orthorhombic CuRbO (space group Cmcm) / r2SCAN+rVV10 / change of the mean refractive index with pressure 28.03 10⁻³ per GPa / largest stress-optic coefficient 60.5 per TPa / largest acousto-optic figure of merit for longitudinal sound 202.36 10⁻¹⁵ s³/kg / largest Brillouin figure n⁷p²/ρv 1073.2 10⁻⁹ m² s/kg
antifluorite Na2Se (space group Fm-3m) / DFT (r2SCAN) / change of the mean refractive index with pressure 0.55 10⁻³ per GPa / largest stress-optic coefficient 8.04 per TPa / largest acousto-optic figure of merit for longitudinal sound 0.50 10⁻¹⁵ s³/kg
orthorhombic CsIBr2 (space group Pnma) / r2SCAN+rVV10 / change of the mean refractive index with pressure 83.11 10⁻³ per GPa / largest stress-optic coefficient 102.1 per TPa / largest acousto-optic figure of merit for longitudinal sound 304.89 10⁻¹⁵ s³/kg / largest Brillouin figure n⁷p²/ρv 2654.9 10⁻⁹ m² s/kg
monoclinic KPH2 (space group P2_1/m) / r2SCAN+rVV10 / change of the mean refractive index with pressure 34.45 10⁻³ per GPa / largest acousto-optic figure of merit for longitudinal sound 29.53 10⁻¹⁵ s³/kg / largest Brillouin figure n⁷p²/ρv 728.3 10⁻⁹ m² s/kg
rhombohedral CuAg3I3Br (space group R3m) / r2SCAN+rVV10 / change of the mean refractive index with pressure 18.59 10⁻³ per GPa / largest stress-optic coefficient 146.4 per TPa / largest acousto-optic figure of merit for longitudinal sound 58.77 10⁻¹⁵ s³/kg / largest Brillouin figure n⁷p²/ρv 982.7 10⁻⁹ m² s/kg
BaMgTe2 (space group R-3m) / r2SCAN+rVV10 / change of the mean refractive index with pressure 13.85 10⁻³ per GPa / largest stress-optic coefficient 22.4 per TPa / largest acousto-optic figure of merit for longitudinal sound 17.88 10⁻¹⁵ s³/kg / largest Brillouin figure n⁷p²/ρv 563.3 10⁻⁹ m² s/kg
β-TeO2 (space group Pbca) / r2SCAN+rVV10 / change of the mean refractive index with pressure 40.78 10⁻³ per GPa / largest stress-optic coefficient 46.77 per TPa / largest acousto-optic figure of merit for longitudinal sound 104.8 10⁻¹⁵ s³/kg / largest Brillouin figure n⁷p²/ρv 1714.8 10⁻⁹ m² s/kg
trigonal Nb3Na2KO9 (space group P3c1) / r2SCAN+rVV10 / change of the mean refractive index with pressure 8.22 10⁻³ per GPa / largest stress-optic coefficient 79 per TPa / largest acousto-optic figure of merit for longitudinal sound 17.87 10⁻¹⁵ s³/kg / largest Brillouin figure n⁷p²/ρv 1205.7 10⁻⁹ m² s/kg
LiGaGeS4 (space group I-4) / r2SCAN+rVV10 / change of the mean refractive index with pressure 20.56 10⁻³ per GPa / largest stress-optic coefficient 50.06 per TPa / largest acousto-optic figure of merit for longitudinal sound 15.68 10⁻¹⁵ s³/kg / largest Brillouin figure n⁷p²/ρv 597 10⁻⁹ m² s/kg
CsNaTiO3 (space group Cmcm) / r2SCAN+rVV10 / change of the mean refractive index with pressure 7.06 10⁻³ per GPa / largest stress-optic coefficient 3.4 per TPa / largest acousto-optic figure of merit for longitudinal sound 3.57 10⁻¹⁵ s³/kg / largest Brillouin figure n⁷p²/ρv 128.4 10⁻⁹ m² s/kg
rhombohedral BiRbF6 (space group R-3) / DFT (r2SCAN) / change of the mean refractive index with pressure 26.69 10⁻³ per GPa / largest stress-optic coefficient 5.68 per TPa / largest acousto-optic figure of merit for longitudinal sound 17.8 10⁻¹⁵ s³/kg
orthorhombic KBr3 (space group Pnma) / r2SCAN+rVV10 / change of the mean refractive index with pressure 65.77 10⁻³ per GPa / largest stress-optic coefficient 84.01 per TPa / largest acousto-optic figure of merit for longitudinal sound 188 10⁻¹⁵ s³/kg / largest Brillouin figure n⁷p²/ρv 2432.9 10⁻⁹ m² s/kg